Task: estimate the r2SCAN+rVV10 result for rhombohedral B13C2(01-12)/tetragonal MnIr(112).
Answer: work of separation 4.99 J/m2, shortest interatomic distance across the interface 2.03 angstrom and work function of B13C2 minus that of MnIr 0.83 eV